DFT results

Calculations on Mn4AlZn3 (I4/mmm, #139) with SOGGA yield a density of electronic states g(E) within roughly 0.4 eV on either side of the Fermi level of 0.711 states/eV per atom, a DOS spin polarization near EF of -44.59 % and a highest spin moment of any atom of 2.897 μ_B.
Calculations on HfZrV4 (F-43m) with MN15-L yield a density of electronic states g(E) within roughly 0.4 eV on either side of the Fermi level of 1.897 states/eV per atom.
With PBEsol, we obtain for PtAl4Ga (P4/mmm) a density of electronic states g(E) within roughly 0.4 eV on either side of the Fermi level of 0.267 states/eV per atom.
With PBEsol, we obtain for a Hg-on-In substitution (10-fold site) in BaRh2In9 (P6/mmm, #191) (1-in-18 replacement) a density of electronic states g(E) within roughly 0.4 eV on either side of the Fermi level of 0.281 states/eV per atom.
With HSE06, we obtain for Ta2MoAl8Ni (P3m1, #156) a density of electronic states g(E) within roughly 0.4 eV on either side of the Fermi level of 0.194 states/eV per atom.
Calculations on a neutral Ba vacancy in Ba2Au4AgSi3 (P-4m2) (30-atom cell) with WC yield a density of electronic states g(E) within roughly 0.4 eV on either side of the Fermi level of 0.432 states/eV per atom.
With r2SCAN+rVV10, we obtain for neutral antisite Rh on the As sublattice in BaFeRhAs2 (I-4m2, #119) (supercell size: 25 atoms) (remark: doubtful: the cells may be in different spin or electronic states, so their differences needn't come from the stated change) a density of electronic states g(E) within roughly 0.4 eV on either side of the Fermi level of 0.670 states/eV per atom and a cell spin magnetic moment of 13.06 μ_B.
Calculations on a Sr-on-Y substitution in YAl6 (P4/nbm, #125) (1-in-4 replacement) with HSE06 yield a density of electronic states g(E) within roughly 0.4 eV on either side of the Fermi level of 0.232 states/eV per atom.
With vdW-DF2, we obtain for MgRh2Pt (P4/mmm, #123) a density of electronic states g(E) within roughly 0.4 eV on either side of the Fermi level of 0.831 states/eV per atom.
With PBEsol, we obtain for a neutral Ge vacancy defect (site 4 of 8) in Y4FeGe8 (Pmm2, #25) (supercell size: 26 atoms) a density of electronic states g(E) within roughly 0.4 eV on either side of the Fermi level of 0.569 states/eV per atom, a DOS spin polarization near EF of -6.84 %, a cell spin magnetic moment of 1.636 μ_B and a highest spin moment of any atom of 0.755 μ_B.
Calculations on ZrTiAu6 (C2/m, #12) with r2SCAN+SOC yield a density of electronic states g(E) within roughly 0.4 eV on either side of the Fermi level of 0.586 states/eV per atom.
With PBEsol, we obtain for neutral antisite Pt on the Cu sublattice in Pt4Cu3 (R3, #146) (supercell size: 28 atoms) a density of electronic states g(E) within roughly 0.4 eV on either side of the Fermi level of 0.847 states/eV per atom.
With PBEsol, we obtain for Ti8C5 (R-3m) a density of electronic states g(E) within roughly 0.4 eV on either side of the Fermi level of 0.505 states/eV per atom.
With HSE06, we obtain for RhPtGe2 (Pmn21) a density of electronic states g(E) within roughly 0.4 eV on either side of the Fermi level of 0.145 states/eV per atom.
Calculations on Ni substituting for Pt (site 1 of 4) in Mg2ZrPt9 (P4/mmm) (1 in 18) with TM yield a density of electronic states g(E) within roughly 0.4 eV on either side of the Fermi level of 0.713 states/eV per atom.
With PBEsol, we obtain for a Cd-on-Pd substitution in B2 MnPd (Pm-3m, #221) (1-in-16 replacement) (remark: not the ground state) a density of electronic states g(E) within roughly 0.4 eV on either side of the Fermi level of 0.586 states/eV per atom, a DOS spin polarization near EF of -44.70 %, a cell spin magnetic moment of 69.73 μ_B and a highest spin moment of any atom of 3.973 μ_B.